Simulation summary

| Crystal | Space group | Case | Method | Calculated band gap E_g [eV] |
|---|---|---|---|---|
| Ag₂Te₂Se | C2/m, monoclinic | strained +2.4% in shear between [100] and [010] | PBEsol+SOC | 0.00 |
| CrF₃ | R3̄c, rhombohedral | - | DFT-HSE06 | 4.43 |
| BiTaNa₂O₆ | R3, rhombohedral | at 8 GPa | HSEsol | 3.19 |
| antiperovskite SnSr₃O | Pm3̄m, cubic | under biaxial strain of -1.2% in the (001) plane | DFT-PBEsol | 0.00 |